{"compound": "Nb2AlN3", "space_group": "C2/m", "system": "O_N (next to 3 Al and 3 Nb), 1 of 18 replaced", "method": "DFT-PBEsol", "substitution energy [eV]": -1.75}
{"compound": "YSc3AlN5", "space_group": "Cm", "system": "O_N (next to 4 Sc and 2 Y), 1 of 15 replaced", "method": "MACE-MPA-0 (machine-learned potential)", "substitution energy [eV]": -3.47}
{"compound": "Sc2Ge2Te5", "space_group": "P-3m1", "system": "Hf substituting for Sc, 1 in 8", "method": "rev-vdW-DF2", "substitution energy [eV]": 1.51}
{"compound": "InGa5P3As3", "space_group": "Pm", "system": "Sn substituting for P (site 2 of 3), 1 in 6", "method": "DFT-PBEsol", "substitution energy [eV]": 1.65}
{"compound": "InAlN2", "space_group": "R3m", "system": "O_N (next to 1 Al and 3 In), 1 of 14 replaced", "method": "DFT (r2SCAN)", "substitution energy [eV]": -2.03}
{"compound": "C15 TaCo2", "space_group": "Fd-3m", "system": "Nb substituting for Ta, 1 in 8", "method": "PET-OMat-S (machine-learned potential)", "substitution energy [eV]": 0.21}
{"compound": "1T-titanium(IV) telluride", "space_group": "P-3m1", "system": "I_Te, 1 of 18 replaced", "method": "TPSS", "remark": "doubtful: it includes the strain energy of another functional's geometry", "substitution energy [eV]": -0.04}
{"compound": "Cu3Se2", "space_group": "Cmm2", "system": "I_Se (8-fold site), 1 of 12 replaced", "method": "DFT (LDA)", "remark": "doubtful: it includes the strain energy of another functional's geometry", "substitution energy [eV]": 0.15}
{"compound": "CdGa2", "space_group": "P-3m1", "system": "Al_Ga, 1 of 18 replaced", "method": "vdW-DF", "remark": "doubtful: it includes the strain energy of another functional's geometry", "substitution energy [eV]": 0.09}
{"compound": "cubic dimagnesium silicide", "system": "Ag_Mg, 1 of 32 replaced", "method": "PET-OMAD-S (machine-learned potential)", "substitution energy [eV]": 0.53}
{"compound": "Ca4Ag2PbBi", "space_group": "R-3m", "system": "Zn_Ag, 1 of 8 replaced", "method": "PET-MAD-S 1.6 (machine-learned potential)", "substitution energy [eV]": 0.22}
{"compound": "IrCo3Si4", "space_group": "R3", "system": "Pt_Ir, 1 of 4 replaced", "method": "DFT-PBE", "remark": "doubtful: it includes the strain energy of another functional's geometry", "substitution energy [eV]": 0.50}
{"compound": "GeSi2", "space_group": "Cm", "system": "As substituting for Si (site 8 of 8), 1 in 16", "method": "DFT-PBE", "remark": "doubtful: it includes the strain energy of another functional's geometry", "substitution energy [eV]": 0.47}
{"compound": "Ga2SeS", "space_group": "P-6m2", "system": "Sb substituting for Se, 1 in 8", "method": "DFT (LDA)", "remark": "doubtful: it includes the strain energy of another functional's geometry", "substitution energy [eV]": 2.07}
{"compound": "GeSb2Se2Te2", "system": "Bi substituting for Te (site 1 of 2) in a sheet, 1 in 8", "method": "SevenNet-0 (machine-learned potential)", "remark": "doubtful: it includes the strain energy of another functional's geometry", "substitution energy [eV]": 0.62}
{"compound": "rock-salt VC", "space_group": "Fm-3m", "system": "B substituting for C, 1 in 16", "method": "DFT (r2SCAN)", "substitution energy [eV]": 0.29}
{"compound": "HfTiGa2As2", "space_group": "C2", "system": "Nb_Ti, 1 of 6 replaced", "method": "PET-OMAD-S (machine-learned potential)", "substitution energy [eV]": 0.18}
{"compound": "H-phase Ti2AlC", "system": "Ga_Al, 1 of 8 replaced", "method": "DFT-PBE", "substitution energy [eV]": -0.19}
{"compound": "Ge7Si", "space_group": "R3", "system": "As_Si, 1 of 4 replaced", "method": "PET-MAD-S 1.6 (machine-learned potential)", "substitution energy [eV]": -0.16}
{"compound": "In2AlP2As", "space_group": "P3m1", "system": "Se_P (next to 3 Al and 1 In), 1 of 8 replaced", "method": "DFT-PBE", "remark": "doubtful", "substitution energy [eV]": 0.22}
{"compound": "Nb2AlC MAX phase", "space_group": "P63/mmc", "system": "Si_Al, 1 of 8 replaced", "method": "DFT-PBEsol", "substitution energy [eV]": -0.10}
{"compound": "TaMoSSe3", "space_group": "P3m1", "system": "N_S, 1 of 4 replaced", "method": "DFT-PBE", "remark": "doubtful: it includes the strain energy of another functional's geometry", "substitution energy [eV]": 1.62}
{"compound": "In3GaSe3S", "space_group": "P3m1", "system": "As substituting for Se (site 2 of 3), 1 in 12", "method": "PBE+D3(BJ)", "substitution energy [eV]": 1.36}
{"compound": "GaAlPSb", "space_group": "R3m", "system": "Sn_Al, 1 of 7 replaced", "method": "PBEsol+D3(BJ)", "remark": "doubtful: it includes the strain energy of another functional's geometry", "substitution energy [eV]": 0.96}